Ta2S (P4/ncc)
functional: r²SCAN+rVV10
total magnetic moment per atom: 0.00 μ_B/atom

MoSi2 (molybdenum disilicide) (Cccm, orthorhombic), spin polarisation off
functional: r2SCAN
formation enthalpy: -0.45 eV/atom
experiment: MoSi2 (tetragonal, I4/mmm): formation enthalpy -131.8 kJ/mol (298 K)

Hf2Bi intermetallic (P63/mmc, hexagonal), (10-12) surface
functional: PBEsol
specific surface energy: 1.22 J/m^2

rubidium thallium iodide RbTl2I3 (P-3m1, trigonal)
functional: r2SCAN
total magnetic moment per atom: 0.00 μ_B/atom

rubidium bismuth sulfide RbBiS2 (R-3m, rhombohedral), (10-14) surface
functional: r²SCAN+rVV10
E_vac − E_VBM: 4.55 eV

Ta2NbW4Re2 intermetallic (I4/mmm, tetragonal), (219) surface
functional: r2SCAN
work function φ: 4.16 eV

In(IO3)3 (indium iodate) (R-3, rhombohedral)
functional: r2SCAN
total magnetic moment per atom: 0.00 μ_B/atom

tantalum molybdenum carbide TaMoC (P31m, trigonal)
functional: r2SCAN
atomic volume: 13.1 Å³/atom

Hf2Rh2In intermetallic (P4/mbm, tetragonal)
functional: r2SCAN
shear modulus G: 56 GPa
Young's modulus: 149 GPa

Cr2SiB2 (P-4m2)
functional: r2SCAN
total magnetic moment per atom: 0.00 μ_B/atom

magnesium zinc sulfide Mg15ZnS16 (Cmm2, orthorhombic)
functional: r2SCAN
total magnetic moment per atom: 0.00 μ_B/atom

Mn7Ni5Al4 intermetallic (P-43m, cubic), (210) surface
functional: r2SCAN
specific surface energy: 1.88 J/m^2